formula & case & functional & remark & result \\
\hline
Si(110) with an overlayer of SiO2 & Si atom (bonded to 1 H at 1.48 Å, 1 O at 1.77 Å and 2 Si at 2.29 to 2.30 Å; bonded to the added H; 1.0 Å into the Si from the interface) at interstitial H (charge +1; 0.1 Å into the amorphous SiO2 from the interface) in a stack & PBEsol ΔSCF on HSE06 geometries & atoms' shifts narrowly missed their lab check; one small model of the interface; the frozen core made Si's shifts 12% too large in test molecules & Si 2p binding energy minus its mean over interior atoms of the silicon without the defect 1.39 eV; initial-state contribution to the Si 2p core-level shift relative to the mean line position inside the defect-free Si 0.93 eV; final-state shift ΔEFS(Si 2p) from the mean line inside defect-free Si 0.46 eV \\
m-HfO2(001) on a-SiO2 & Si atom (bonded to 3 O at 1.55 Å; 2.1 Å from the defect's centre; 6.0 Å into the amorphous SiO2 from the interface) at an O vacancy (charge +2; 6.2 Å into the amorphous SiO2 from the interface) in a stack & HSE06 ΔSCF & atoms' shifts narrowly missed their lab check; one small model of the interface; includes a wider rearrangement of the stack; atoms move off their sites; the frozen core made Si's shifts 12% too large in test molecules; not converged with the cell's size & Si 2p binding energy shift relative to the average inside the defect-free amorphous SiO2 2.48 eV \\
pseudomorphic Si0.5Ge0.5 on Si(001) & Si atom (bonded to 3 Si at 2.35 to 2.49 Å; 2.1 Å from the defect's centre; 0.6 Å into the Si from the interface) at a Si vacancy (charge 0; 2.0 Å into the Si from the interface) in a stack & r²SCAN ΔSCF on HSE06 geometries & atoms' shifts narrowly missed their lab check; one small model of the interface; the frozen core made Si's shifts 12% too large in test molecules & defect-induced shift in the Si 2p binding energy of the same atom -0.23 eV \\
SiO2 on the polar faces of GaN & Si atom (bonded to 2 O at 1.59 Å, 1 N at 1.82 Å and 1 Si at 2.37 Å; 1.3 Å from the defect's centre; 1.1 Å into the amorphous SiO2 from the interface at the N face (000-1) of GaN) at an O vacancy (charge 0; 1.3 Å into the amorphous SiO2 from the interface at the N face (000-1) of GaN) in a stack & PBEsol ΔSCF on HSE06 geometries & atoms' shifts narrowly missed their lab check; one small model of the interface; the frozen core made Si's shifts 12% too large in test molecules & Si 2p binding energy shift relative to the average inside the defect-free amorphous SiO2 -1.75 eV; Si 2p binding energy shift due to initial-state effects, relative to the line averaged over the interior of the amorphous SiO2 before the defect is introduced -0.84 eV; final-state shift ΔEFS(Si 2p) vs. the mean line inside a-SiO2 without the defect -0.91 eV \\
Si(001) with an overlayer of Si4O5N2 & Si atom (bonded to 1 N at 1.87 Å and 3 Si at 2.42 to 2.45 Å; bonded to the added N; 1.8 Å into the Si from the interface) at a Si dangling bond (backed by three Si, a centre of the Pb family) with N in place of the Si (charge 0; 0.8 Å into the Si from the interface) in a stack & PBEsol ΔSCF on HSE06 geometries & atoms' shifts narrowly missed their lab check; one small model of the interface; the frozen core made Si's shifts 12% too large in test molecules & Si 2p binding energy minus its mean over interior atoms of the silicon without the defect 0.92 eV; initial-state contribution to the Si 2p core-level shift relative to the mean line position inside the defect-free Si 0.83 eV; final-state shift ΔEFS(Si 2p) from the mean line inside defect-free Si 0.09 eV \\
Hf0.5Zr0.5O2 (orthorhombic, (100) orientation) on SiO2 (amorphous) & Si atom (bonded to 3 O at 1.63 Å and 1 Si at 2.39 Å; 1.4 Å from the defect's centre; 3.3 Å into the amorphous SiO2 from the interface) at an O vacancy (charge 0; 3.0 Å into the amorphous SiO2 from the interface) in a stack & r²SCAN ΔSCF on HSE06 geometries & atoms' shifts narrowly missed their lab check; one small model of the interface; the alloy is an ordered stand-in; the frozen core made Si's shifts 12% too large in test molecules & defect-induced shift in the Si 2p binding energy of the same atom -0.76 eV \\
Si3N4 on Si(001) & Si atom (bonded to 4 N at 1.72 to 1.78 Å; 2.7 Å from the defect's centre; 3.8 Å into the amorphous Si3N4 from the interface) at an N vacancy (charge +1; 1.6 Å into the amorphous Si3N4 from the interface) in a stack & PBEsol ΔSCF on HSE06 geometries & atoms' shifts narrowly missed their lab check; one small model of the interface; the frozen core made Si's shifts 12% too large in test molecules; includes this model's interface dipole & Si 2p binding energy minus its mean over interior atoms of the silicon without the defect 2.72 eV; initial-state contribution to the Si 2p core-level shift relative to the mean line position inside the defect-free Si 1.50 eV; final-state shift ΔEFS(Si 2p) from the mean line inside defect-free Si 1.22 eV \\
HfO2/SiO2 on Si0.75Ge0.25(001) strained to Si & Si atom (bonded to 1 O at 1.67 Å, 1 C at 1.86 Å, 1 Si at 2.32 Å and 1 Ge at 2.33 Å; bonded to the added C; 0.7 Å into the Si0.75Ge0.25 from the Si0.75Ge0.25/SiO2 interface at the channel's upper face) at a Si dangling bond (backed by one Ge, one O and one Si) with added CH3 (charge 0; 0.2 Å into the amorphous SiO2 from the Si0.75Ge0.25/SiO2 interface at the channel's upper face) in a stack & PBEsol ΔSCF on HSE06 geometries & atoms' shifts narrowly missed their lab check; one small model of the interface; the alloy is an ordered stand-in; the frozen core made Si's shifts 12% too large in test molecules & defect-induced shift in the Si 2p binding energy of the same atom -0.04 eV; ΔEB^initial(Si 2p) vs. the same atom without the defect -0.01 eV; Si 2p ΔBE, final-state part (with defect minus without, same atom) -0.03 eV \\
Si3N4 on polar-face Al0.25Ga0.75N & Si atom (bonded to 3 N at 1.70 to 1.77 Å and 1 Se at 2.30 Å; bonded to the added Se; 2.1 Å into the amorphous Si3N4 from the interface at the metal face (0001) of Al0.25Ga0.75N) at an N dangling bond (backed by two Si and one Al) with Se in place of the N (charge +2; 1.4 Å into the amorphous Si3N4 from the interface at the metal face (0001) of Al0.25Ga0.75N) in a stack & HSE06 ΔSCF & atoms' shifts narrowly missed their lab check; one small model of the interface; includes a wider rearrangement of the stack; its carriers may lie in a trap of the stack's own; a bond of the stack has broken; the frozen core made Si's shifts 12% too large in test molecules & defect-induced shift in the Si 2p binding energy of the same atom 0.37 eV \\
4H-SiC(11-20)/SiO2 interface structure & Si atom (bonded to 2 O at 1.76 to 1.79 Å, 1 C at 1.81 Å and 1 Si at 2.31 Å; 2.6 Å from the defect's centre; 0.8 Å into the amorphous SiO2 from the interface) at Si on C's site (charge +2; 0.3 Å into the 4H-SiC from the interface) in a stack & r²SCAN ΔSCF on HSE06 geometries & atoms' shifts narrowly missed their lab check; one small model of the interface; includes a wider rearrangement of the stack; atoms move off their sites; the frozen core made Si's shifts 12% too large in test molecules; not converged with the cell's size & defect-induced shift in the Si 2p binding energy of the same atom 1.58 eV \\
SiO2 on Si0.75Ge0.25(110) strained to Si & Si atom (bonded to 1 F at 1.58 Å and 3 O at 1.60 to 1.61 Å; bonded to the added F; 5.9 Å into the amorphous SiO2 from the interface) at an O dangling bond (backed by one Si) with F in place of the O (charge 0; 5.8 Å into the amorphous SiO2 from the interface) in a stack & HSE06 ΔSCF & atoms' shifts narrowly missed their lab check; one small model of the interface; the frozen core made Si's shifts 12% too large in test molecules; includes this model's interface dipole & Si 2p binding energy minus its average over interior sites of the Si0.75Ge0.25 without the defect 4.25 eV \\
4H-SiC & complex formed by an arsenic-on-silicon substitution and a chlorine-on-carbon substitution, 4H polytype, charge 0, on the Si site with 4 C at 1.89 to 1.90 Å and the C site with 4 Si at 1.88 to 1.90 Å, atom: Si with 3 C at 1.85 Å and 3 Si at 2.48 to 2.50 Å, 2.6 Å from the defect & HSE06 ΔSCF on r²SCAN geometries & such values missed their lab check; the frozen core may make Si's shifts 10 to 20% too large & Si 2p BE shift referenced to the same crystallographic site in the pristine host -1.19 eV; Si 2p core-level shift with respect to the site-averaged pristine bulk value -1.21 eV \\
SiO2-covered Si3N4 & Si atom (bonded to 4 N at 1.64 to 1.84 Å; 1.6 Å from the defect's centre; 3.9 Å into the amorphous Si3N4 from the interface) at an N dangling bond (backed by two Si) (charge -1; 4.4 Å into the amorphous Si3N4 from the interface) in a stack & r²SCAN ΔSCF on HSE06 geometries & atoms' shifts narrowly missed their lab check; one small model of the interface; the frozen core made Si's shifts 12% too large in test molecules & Si 2p binding energy shift relative to the average inside the defect-free amorphous Si3N4 -0.97 eV \\